Calculated properties

Compound  Space group  System  Functional  Remark  Result  measured
α-WO3  P4/nmm  -  DFT (PBEsol)  doubtful: it includes the strain energy of another functional's geometry  formation energy -2.19 eV per atom  WO3 (P21/c): formation enthalpy = -842.91 kJ/mol (single crystal, 298.15 K, bomb calorimetry)
BaCdAsF  P4/nmm  in the BaCdPF lattice  DFT (PBEsol)  without LO-TO splitting  highest zone-center phonon frequency 265 cm⁻¹  -
Ti2TaNbAl12  Pmmm  -  DFT (PBEsol)  -  formation energy -0.39 eV per atom  -
GaAlWO6  P-42_1m  -  DFT (PBE)  -  formation energy -2.23 eV per atom  -